Computed values

Within rev-vdW-DF2, Si in place of one Pt atom 4.0 Å below the Si-terminated PtSi(011) surface (axes b < a < c) (remark: this method missed its lab check on pure metals) is found to have a formation energy of substitutional Si on the Pt site (referenced to the elemental solids) of 2.74 eV.

Within r2SCAN-D4//ωB97X-D3(BJ), the gas-phase ion-pair formation e⁻ + SiH3(dmp) → SiH2(dmp)⁺ + H⁻ + e⁻ (dmp: 3-dimethylaminopropyl) (remark: not checked against measurements) is found to have an E_th (thermochemical, 0 K) of 7.30 eV.

Within r2SCAN with HSE06 band edges, a Cl dopant on a N site in ordered Ga0.125Al0.875N (No. 8) (ordered alloy, 4b site with 3 Al and 1 Ga nearest neighbors at an average distance of 1.90 Å, under the growth conditions most favorable for the defect, Δμ_Cl = -1.82 eV and Δμ_N = -1.3 eV relative to the elemental phases) (remark: a lower state may be missing; not converged with the cell's size; not checked against measurements) is found to have a formation energy E_f of the defect with charge +2 for a Fermi level at the top of the valence band of -1.42 eV, a formation energy E_f of the defect with charge 0 for a Fermi level at the top of the valence band of 7.53 eV and an E_form (E_F at midgap) of 3.81 eV.

an isolated neutral He–N atom pair (lowest electronic state found, relative to the separated-atom limit) was studied in scalar-relativistic PBE0 (remark: not checked against measurements), where its pair interaction energy at an interatomic distance of 0.05 Å equals 3041.6 eV, its pair interaction energy at an interatomic distance of 0.07 Å equals 1969.5 eV, its pair interaction energy at an interatomic distance of 0.1 Å equals 1208.5 eV, its pair interaction energy at an interatomic distance of 0.125 Å equals 874.1 eV, its pair interaction energy at an interatomic distance of 0.15 Å equals 660.8 eV and its pair interaction energy at an interatomic distance of 0.2 Å equals 406.8 eV.

Within rev-vdW-DF2, PF(ads) on NiAl(110) with Al/Ni termination is found to have a smallest bond length between P of the adsorbate and Ni of the surface of 2.17 Å, a smallest bond length between P of the adsorbate and Al of the surface of 2.42 Å and a F–P bond distance in the adsorbate of 1.62 Å.

An O atom (bonded to 1 In and 3 Zn; 2.64 Å from the defect) (the lower in shift of 2 such) at an O vacancy holding one H (charge -1; as H on metal; the missing O was bonded to 2 In and 2 Zn; nearest metals Zn at 1.9 Å, Zn at 2.0 Å, In at 2.2 Å, In at 2.4 Å and Zn at 3.3 Å) in amorphous In-Zn-O with In:Zn = 1:2 was studied in DFT-r2SCAN (remark: not checked against measurements; a learned potential made the glass; it may ionize in a larger cell; metals trap two of the electrons, and in HSE06 such forms are almost never as stable as charge +1; without the cell's charged background, about 0.2 eV higher per unit of positive charge; with the core hole its sign may differ), where its initial-state ΔBE(O 1s) vs. the O mean in the defect-free film equals -0.16 eV and its initial-state O 1s core-level binding energy shift relative to the same atom in the defect-free structure equals 0.12 eV.

Randomly placed interstitial H atoms in CoSi (P213) (6.2 per 100 lattice sites) was studied in LDA on PBEsol geometries, where its g(E_F), electronic density of states per atom at the Fermi level equals 0.25 states/(eV atom).

The initial uptake of tricarbonyl(trimethylenemethane)ruthenium after the inhibitor C6H6 (100 Pa; a full layer wherever it stays) on Ru(0001) (bare) versus SiOCH, represented by methylated amorphous SiO2 with 2.8 Si–CH3 and 1.4 OH per nm² (precursor pressure at the surface 10 Pa) was studied in transition-state theory on r2SCAN+rVV10 (no better than guessing on published processes) (remark: this method missed its lab check on sticking probabilities; first steps on ideal surfaces, not a film's selectivity; one patch of a glass that a learned potential made; the limits are for a further step that takes 1 s or no time; the slab may have a lower form; this approach missed its lab check on selectivity; uptake on Ru(0001) is rough; uptake on SiOCH may be too low), where its lower limit of log10 of the uptake-rate ratio Ru(0001)/SiOCH at 250 °C equals -4.0 and its upper bound on log10 of the uptake-rate ratio, Ru(0001) to SiOCH, at 250 °C equals -2.6.

A Zr self-interstitial in Zr4Al3 intermetallic (No. 191) was studied in RPBE + transition-state theory with r2SCAN vibrations (remark: the same calculation in r2SCAN missed its lab check on diffusion in compounds; its lowest form is Zr on Al's site plus Al interstitial; a lower path may exist), where its lg D of the migrating defect in the [001] direction (c axis), D in cm² s⁻¹, 300 °C equals -8.7.

Within rev-vdW-DF2, the band of the symmetric B-Cl stretch of Cl bonded to B and Ru (mixed with the motion of the slab's own bonds; skeletal bend at Ru bonded to B, Cl and 9 Ru; one mode per cell) at the reacting site after the step BCl3 → BCl2* + Cl* on clean Ru(0001) surface (simulation cell of 1.0 nm²) (remark: not checked against measurements; the product may have lower forms) is found to have an integrated IR absorption intensity per cell, polarised along the surface normal of 2.3 km/mol.

the reaction Mo(CO)4* → Mo(CO)3* + CO* on Mo(111) was studied in harmonic transition-state theory on rev-vdW-DF2 (remark: this method missed its lab check on barriers), where its decadic logarithm of the forward rate coefficient in s⁻¹ at 200 °C equals 12.3, its decadic logarithm of the forward rate coefficient in s⁻¹ at 300 °C equals 12.4, its decadic logarithm of the forward rate coefficient in s⁻¹ at 400 °C equals 12.5 and its log10 of the site-normalized backward rate constant in s⁻¹ at unit coverages, 300 °C equals 9.4.

a bilayer of H-WSTe (Te-W-S from the bottom) on MoSe2 sliding from AbA BaB to AbA CbC stacking (sites lettered from the bottom, anions in capitals, strained to a common lattice) was studied in DFT (LDA) (remark: not checked against measurements; the LDA lacks long-range dispersion), where its binding energy between AbA BaB-stacked layers equals 15.37 meV/Å^2.